monoclinic Sc4Y3LaO12 (Pm) | r²SCAN | elastic stiffness constant C44: 103 GPa | elastic stiffness constant C55: 84.3 GPa | elastic stiffness constant C66: 83.8 GPa | elastic stiffness constant C15: 8.4 GPa | elastic stiffness constant C25: -1.8 GPa | elastic stiffness constant C35: 2.2 GPa
Sc2Co2Zn (Immm) | r²SCAN | elastic stiffness constant C44: 24.5 GPa | elastic stiffness constant C55: 46.5 GPa | elastic stiffness constant C66: 51.4 GPa
monoclinic K2SbB3O8 (P2_1/c) | r²SCAN | elastic stiffness constant C46: 13.3 GPa
IrPt3Ge4 (Pm) | r²SCAN | elastic stiffness constant C44: 83.9 GPa | elastic stiffness constant C55: 90.4 GPa | elastic stiffness constant C66: 66.7 GPa | elastic stiffness constant C15: 2.4 GPa | elastic stiffness constant C25: -0.7 GPa | elastic stiffness constant C35: 0.0 GPa
tetragonal ZrMg6Y (P4/mmm) | r²SCAN | elastic stiffness constant C11: 67.4 GPa | elastic stiffness constant C12: 35.7 GPa | elastic stiffness constant C13: 40.9 GPa | elastic stiffness constant C33: 62.5 GPa | elastic stiffness constant C44: 48.3 GPa | elastic stiffness constant C66: 44.9 GPa
triclinic Tl2Zn(H2P2O7)2·2H2O (P-1) | r²SCAN | elastic stiffness constant C44: 10.1 GPa | elastic stiffness constant C55: 6.1 GPa | elastic stiffness constant C66: 7.4 GPa | elastic stiffness constant C14: -0.3 GPa | elastic stiffness constant C15: 2.0 GPa | elastic stiffness constant C16: 6.9 GPa
orthorhombic In2AgMgSr (Imm2) | r²SCAN | elastic stiffness constant C44: 25.0 GPa | elastic stiffness constant C55: 23.6 GPa | elastic stiffness constant C66: 23.1 GPa
La3IrC4 (C2/m) | r²SCAN | elastic stiffness constant C11: 258 GPa | elastic stiffness constant C12: 41.3 GPa | elastic stiffness constant C13: 78.1 GPa | elastic stiffness constant C22: 156 GPa | elastic stiffness constant C23: 69.3 GPa | elastic stiffness constant C33: 132 GPa